DFT results

[HSE06 on r2SCAN geometries] amorphous InGaZnO₄ quenched at 270 K/ps, metal atom (of those within 4 Å) whose 1s level changes most at an O vacancy (charge +2) (remark: such values missed their lab check, which had only other elements; a learned potential made the glass; some sites aren't minima in HSE06; some sites include a lasting rearrangement of the glass): mean abs(C_Q) of ¹¹⁵In over 14 sites where the atom is In = 307 MHz, smallest ¹¹⁵In NMR quadrupolar coupling magnitude C_Q among 14 sites where the atom in question is indium = 137 MHz, largest ¹¹⁵In NMR quadrupolar coupling magnitude C_Q among 14 sites where the atom in question is indium = 535 MHz, variability (1 SD) in the magnitude of the ¹¹⁵In QCC (C_Q) across 14 In-occupied sites = 107 MHz, absolute value of C_Q(¹¹⁵In), averaged over the 8 sites with 5-fold oxygen coordination = 287 MHz
[HSE06 on r2SCAN geometries] amorphous In-Ga-Zn-O (In:Ga:Zn = 3:2:1), metal with a share of the trapped electrons at an O vacancy holding one H (charge -1; with two electrons trapped on metals) (remark: such values missed their lab check, which had only other elements; a learned potential made the glass; most sites may ionize in a larger cell; some sites include a lasting rearrangement of the glass; most sites are probably less stable than at charge +1): mean abs(C_Q) of ¹¹⁵In over 39 sites where the atom is In = 265 MHz, smallest ¹¹⁵In NMR quadrupolar coupling magnitude C_Q among 39 sites where the atom in question is indium = 132 MHz, largest ¹¹⁵In NMR quadrupolar coupling magnitude C_Q among 39 sites where the atom in question is indium = 449 MHz, variability (1 SD) in the magnitude of the ¹¹⁵In QCC (C_Q) across 39 In-occupied sites = 85 MHz, absolute value of C_Q(¹¹⁵In), averaged over the 10 sites with 3-fold oxygen coordination = 339 MHz, absolute value of C_Q(¹¹⁵In), averaged over the 14 sites with 4-fold oxygen coordination = 261 MHz
[r²SCAN] amorphous In-Ga-Zn oxide (In:Ga:Zn = 1:3:2), metal with a share of the trapped electrons at interstitial H (charge -1; with two electrons trapped on metals) (remark: such values missed their lab check, which had only other elements; a learned potential made the glass; some sites may ionize in a larger cell; some sites include a lasting rearrangement of the glass; most sites are probably less stable than at charge +1): mean abs(C_Q) of ¹¹⁵In over 27 sites where the atom is In = 312 MHz, smallest ¹¹⁵In NMR quadrupolar coupling magnitude C_Q among 27 sites where the atom in question is indium = 106 MHz, largest ¹¹⁵In NMR quadrupolar coupling magnitude C_Q among 27 sites where the atom in question is indium = 508 MHz, variability (1 SD) in the magnitude of the ¹¹⁵In QCC (C_Q) across 27 In-occupied sites = 103 MHz, absolute value of C_Q(¹¹⁵In), averaged over the 7 sites with 3-fold oxygen coordination = 313 MHz, absolute value of C_Q(¹¹⁵In), averaged over the 13 sites with 4-fold oxygen coordination = 305 MHz
[LAK on r2SCAN geometries] amorphous In-Zn-O with In:Zn = 1:1, metal with a share of the trapped electrons at interstitial H (charge -1; with two electrons trapped on metals) (remark: such values missed their lab check, which had only other elements; a learned potential made the glass; most sites may ionize in a larger cell; some sites aren't minima in HSE06; most sites include a lasting rearrangement of the glass; most sites are probably less stable than at charge +1): absolute value of C_Q(¹¹⁵In), averaged over the 7 sites with 5-fold oxygen coordination = 243 MHz
[r²SCAN] amorphous In-Ga-Zn-O (In:Ga:Zn = 3:1:1), nearest metal to an H on metal at an O vacancy holding two H (charge +2) (remark: such values missed their lab check, which had only other elements; a learned potential made the glass): mean abs(C_Q) of ¹¹⁵In over 4 sites where the atom is In = 181 MHz, smallest ¹¹⁵In NMR quadrupolar coupling magnitude C_Q among 4 sites where the atom in question is indium = 82 MHz, largest ¹¹⁵In NMR quadrupolar coupling magnitude C_Q among 4 sites where the atom in question is indium = 316 MHz, variability (1 SD) in the magnitude of the ¹¹⁵In QCC (C_Q) across 4 In-occupied sites = 100 MHz
[r²SCAN] amorphous In-Ga-O with In:Ga = 1:5, metal with a share of the trapped electrons at an O vacancy holding one H (charge -1; with two electrons trapped on metals) (remark: such values missed their lab check, which had only other elements; a learned potential made the glass; some sites may ionize in a larger cell; some sites include a lasting rearrangement of the glass; most sites are probably less stable than at charge +1): mean abs(C_Q) of ¹¹⁵In over 13 sites where the atom is In = 313 MHz, smallest ¹¹⁵In NMR quadrupolar coupling magnitude C_Q among 13 sites where the atom in question is indium = 112 MHz, largest ¹¹⁵In NMR quadrupolar coupling magnitude C_Q among 13 sites where the atom in question is indium = 459 MHz, variability (1 SD) in the magnitude of the ¹¹⁵In QCC (C_Q) across 13 In-occupied sites = 84 MHz
[r²SCAN] amorphous In-Ga-O with In:Ga = 1:2, metal with a share of the trapped electrons at interstitial H (charge -1; with two electrons trapped on metals) (remark: such values missed their lab check, which had only other elements; a learned potential made the glass; some sites may ionize in a larger cell; some sites aren't minima in HSE06; most sites include a lasting rearrangement of the glass; most sites are probably less stable than at charge +1): absolute value of C_Q(¹¹⁵In), averaged over the 10 sites with 5-fold oxygen coordination = 249 MHz
[HSE06 on r2SCAN geometries] amorphous In-Ga-O with In:Ga = 1:1, metal with a share of the trapped electrons at an O vacancy holding one H (charge -1; with two electrons trapped on metals) (remark: such values missed their lab check, which had only other elements; a learned potential made the glass; some sites may ionize in a larger cell; some sites aren't minima in HSE06; some sites include a lasting rearrangement of the glass; most sites are probably less stable than at charge +1): absolute value of C_Q(¹¹⁵In), averaged over the 13 sites with 4-fold oxygen coordination = 313 MHz, absolute value of C_Q(¹¹⁵In), averaged over the 8 sites with 5-fold oxygen coordination = 256 MHz
[HSE06 on r2SCAN geometries] amorphous In-Ga-Zn-O (In:Ga:Zn = 3:1:2), nearest metal to an H on metal at an O vacancy holding two H (charge +2) (remark: such values missed their lab check, which had only other elements; a learned potential made the glass; some sites include a lasting rearrangement of the glass): mean abs(C_Q) of ¹¹⁵In over 4 sites where the atom is In = 187 MHz, smallest ¹¹⁵In NMR quadrupolar coupling magnitude C_Q among 4 sites where the atom in question is indium = 163 MHz, largest ¹¹⁵In NMR quadrupolar coupling magnitude C_Q among 4 sites where the atom in question is indium = 222 MHz, variability (1 SD) in the magnitude of the ¹¹⁵In QCC (C_Q) across 4 In-occupied sites = 27 MHz
[r²SCAN] amorphous In-Ga-Zn oxide (In:Ga:Zn = 1:4:1), metal with a share of the trapped electrons at an O vacancy (charge 0) (remark: such values missed their lab check, which had only other elements; a learned potential made the glass; some sites may ionize in a larger cell; some sites include a lasting rearrangement of the glass): mean abs(C_Q) of ¹¹⁵In over 10 sites where the atom is In = 263 MHz, smallest ¹¹⁵In NMR quadrupolar coupling magnitude C_Q among 10 sites where the atom in question is indium = 93 MHz, largest ¹¹⁵In NMR quadrupolar coupling magnitude C_Q among 10 sites where the atom in question is indium = 483 MHz, variability (1 SD) in the magnitude of the ¹¹⁵In QCC (C_Q) across 10 In-occupied sites = 125 MHz